{"compound": "rhombohedral Ni3Sn2", "space_group": "R-3m", "system": "(10-11) surface plane, slab thickness = 8.8 Å", "method": "HSE06 hybrid DFT", "remark": "doubtful: it includes the strain energy of another functional's geometry", "γ_surf [J/m2]": 1.28}
{"compound": "orthorhombic Ni2In3Au5Ag2", "space_group": "Imm2", "method": "r2SCAN meta-GGA", "density of electronic states g(E) within roughly 0.4 eV on either side of the Fermi level [states/eV per atom]": 0.421}
{"compound": "Al2S3", "space_group": "R-3", "system": "Ge substituting for Al (site 2 of 3), 1 in 16", "method": "HSE06 hybrid DFT", "energy of substitution [eV]": 3.30}
{"compound": "tetragonal LuCuAs2", "space_group": "P4/nmm", "system": "(1 0 0) surface plane, slab thickness = 5.7 Å", "method": "r2SCAN meta-GGA", "E_vac − E_F [eV]": 4.60}
{"compound": "monoclinic CuAg3Cd2Sn2Se8", "space_group": "C2", "method": "WC", "remark": "doubtful: it includes the strain energy of another functional's geometry", "formation energy from the elements [eV/atom]": -0.25}
{"compound": "orthorhombic Fe9PtPdNi", "space_group": "Amm2", "method": "GGA-PBEsol", "density of electronic states g(E) within roughly 0.4 eV on either side of the Fermi level [states/eV per atom]": 1.268, "spin polarization P close to the Fermi level [%]": -28.03, "largest local magnetic moment (spin contribution) [μB]": 2.662}
{"compound": "orthorhombic Fr2PdSb", "space_group": "Amm2", "method": "PET-MAD-S 1.6 (machine-learned potential)", "volume [Å³/atom]": 41.3}
{"compound": "monoclinic CdAl4SbP3Se", "space_group": "Pm", "method": "HSE06 hybrid DFT", "formation energy from the elements [eV/atom]": -0.59}